Calculated properties

According to r²SCAN+rVV10, Mg_6 cluster on the clean InP(110) surface (unreacted with the surface) (remark: this method missed its lab check; a larger cell may hold a lower, longer shape; the flat form isn't level) has a total energy difference, heaped or upright configuration minus flat-lying configuration of 0.45 eV.
According to r²SCAN+rVV10, Zn_5 on a bare (110)-oriented rutile TiO₂ substrate (unreacted with the surface) (remark: this method missed its lab check; depends on the slab's thickness; the flat form isn't level) has a total energy difference, heaped or upright configuration minus flat-lying configuration of 0.07 eV.
At the RPBE level, Co_4 cluster on the clean RuAl(110) surface (unreacted with the surface) (remark: the same calculation in r2SCAN+rVV10 missed its lab check; a larger cell may hold a lower, longer shape) shows a total energy difference, heaped or upright configuration minus flat-lying configuration of 1.11 eV.
According to DFT (PBEsol), Mn_4 cluster on the clean RuO₂(110) surface (unreacted with the surface) (remark: the same calculation in r2SCAN+rVV10 missed its lab check; rests on an intact structure that is metastable against reacting with the surface; the slab's magnetism may be an artefact) has a total energy difference, heaped or upright configuration minus flat-lying configuration of 1.04 eV.
According to r²SCAN+rVV10, a 2-atom Pt cluster on monolayer MoTe2 (unreacted with the surface) (remark: this method missed its lab check) has a total energy difference, heaped or upright configuration minus flat-lying configuration of 0.85 eV.